Computed values

| formula | symmetry | system | functional | calculated band gap [eV] | experiment |
|---|---|---|---|---|---|
| tin lead germanide SnPbGe2 | Pmn2_1, No. 31 | (100) surface plane, 6.6 Å slab | rev-vdW-DF2 | 0.00 | - |
| CNNbW | P3m1, No. 156 | - | DFT-r2SCAN | 0.00 | - |
| Pd | Fm-3m | (111) surface, 9.1 Å film | optB88-vdW | 0.00 | bulk Pd (Fm-3m): band gap 0 eV (a metal, no gap) |
| CuPt-ordered Ga0.5Al0.5As | - | - | revPBE | 0.92 | - |